Simulation summary

oxygen vacancy (V_O) close to the interface between amorphous HfO2 and amorphous Al2O3, site in the amorphous Al2O3 film, 5.0 Å off interface 1, CN = 3 (Al) | HSE (remark: one site in one model; a metastable level; includes a wider rearrangement of the stack; a lower state of another sort isn't counted; not converged with the cell's size; an unsure charge correction; a lower structure may be missing; this method missed its lab check) | thermodynamic charge-state transition energy (+2/+1) measured from the valence band top of amorphous HfO2 3.84 eV | (+2/+1) charge transition level below the CBM of amorphous HfO2 1.72 eV | thermodynamic charge-state transition energy (+2/+1) measured from the valence band top of amorphous Al2O3 3.80 eV | (+2/+1) charge transition level below the CBM of amorphous Al2O3 1.64 eV
O vacancy with Mg in place of Hf beside it near the interface of amorphous HfO2 on amorphous SiO2, 1.2 Å into the a-HfO2 from interface 1 | r²SCAN (remark: one site in one model; a metastable level in HSE06; the glass itself may hold the carrier; a nearby site is lower; a lower state of another sort isn't counted; the same calculation in HSE06 missed its lab check) | thermodynamic charge-state transition energy (0/-1) measured from the valence band top of amorphous HfO2 4.41 eV | thermodynamic charge-state transition energy (-1/-2) measured from the valence band top of amorphous HfO2 3.82 eV